Computed values

[r2SCAN+rVV10] rearranged OH-terminated amorphous Al2O3 with 1.8 OH/nm² replaced by Br, in-plane supercell area: 1.11 nm2 (remark: a rebuilt layer, which a real surface needn't reach; one patch of a glass that a learned potential made): modification-induced vacuum level shift, measured against the potential deep inside the slab = 1.44 eV
[HSE06//r2SCAN+rVV10] initially bare TiO2-terminated tetragonal SrTiO3(001) surface with 2 Br in place of each of 2.5 O per nm², in-plane supercell area: 1.21 nm2 (remark: a rebuilt layer, which a real surface needn't reach): modification-induced vacuum level shift, measured against the potential deep inside the slab = 1.57 eV